{"formula": "Mn7FePd6Ni2", "sg": "C2", "xc": "DFT-HSE06", "remark": "not the ground state", "density of states within about 0.4 eV of the Fermi level [states/eV per atom]": 0.229, "spin polarisation near the Fermi level [%]": -8.25, "largest spin moment on one atom [μB]": 4.271}
{"formula": "AgHg2InSe2S2", "sg": "Fmm2", "xc": "SCAN0", "calculated band gap [eV]": 1.30}
{"formula": "Sn4S3Se4Te", "sg": "Pm", "case": "neutral V(S) center (site 3 of 3), 24-atom host supercell, chemical potentials taken from the elemental phases", "xc": "rVV10", "formation energy [eV]": 1.36}
{"formula": "ScMnGe", "sg": "I4/mmm", "xc": "DFT-HSE06", "calculated band gap [eV]": 0.00}